First-principles data

Calculations on dissolved Ni in RhSi (Pnma) (rich limits set by the pure elements or spontaneous vacancies, ignoring other compounds) with RPBE on r2SCAN geometries (remark: the same calculation in r2SCAN missed its lab check) yield an activation energy for Rh-vacancy-mediated diffusion at equilibrium under Rh-rich conditions, referenced to the most stable site of 5.09 eV, an activation energy for Si-vacancy-mediated diffusion at equilibrium under Rh-rich conditions, referenced to the most stable site of 1.74 eV, an activation energy for Rh-vacancy-mediated diffusion at equilibrium under Si-rich conditions, referenced to the most stable site of 3.51 eV and an activation energy for Si-vacancy-mediated diffusion at equilibrium under Si-rich conditions, referenced to the most stable site of 6.48 eV.